Calculated properties

crystal	symmetry	system	method	remark	result
Pt2Al3	P-3m1	Pt on Al's site paired with one Al vacancy	GGA-PBEsol	the same calculation in r2SCAN missed its lab check on diffusion in compounds; its lowest form is 2 × Al vacancy plus Pt interstitial	migration barrier (in the basal plane) 1.19 eV; activation energy of diffusion, formation plus migration (in the basal plane, stoichiometric crystal at 300 °C) 5.34 eV; migration barrier counted from the lowest metastable state on its path (in the basal plane) 1.07 eV; saddle-point energy relative to the unreconstructed defect (in the basal plane) 0.96 eV
NbN	P6̄m2	vacancy-assisted Ru migration, on Nb's site, paired with a vacancy of Nb	HSE06 on r2SCAN geometries	not checked against measurements; a hybrid on so coarse a k-mesh is unreliable in a metal; activation energies built on it missed their lab check	migration barrier (within the (001) plane) 2.92 eV